First-principles data

Calculations on NbReO6 (P21/m, no. 11) with r2SCAN+rVV10 yield a crystal density of 5.90 g cm⁻³, a signed distance to the hull of all other phases (positive above) of 10 meV/atom and a cohesive energy of 6.19 eV/atom. With r2SCAN+rVV10, we obtain for CsKAl6O4N4 (C222, no. 21) a shear modulus of 63 GPa and a tensile modulus of 163 GPa. Calculations on Ti3Nb2N6 (P-3m1) with r²SCAN yield a compression modulus of 304 GPa. With r²SCAN, we obtain for a (1 1 1) slab of BaSrScGaSnO3 (Pbcm, no. 57) a surface energy γ of 0.7 J m⁻². Calculations on Be3GePN5 (C2) with r²SCAN yield a calculated E_gap of 3.9 eV. With HSE, we obtain for KCuS (Pnma) a calculated E_g^dir of 2.98 eV. With r²SCAN, we obtain for Tl4Sr3O5 (C2/m, no. 12) a shear modulus of 17 GPa and a tensile modulus of 42 GPa. As measured, Cu2CoSiS4 (I-42m) has a density of 3.9764 g/cm³ (tetragonal, calculated from X-ray cell). With r2SCAN+rVV10, we obtain for Cu2CoSiS4 (I-42m) a crystal density of 4.09 g cm⁻³, a signed distance to the hull of all other phases (positive above) of -7 meV/atom and a cohesive energy of 4.36 eV/atom.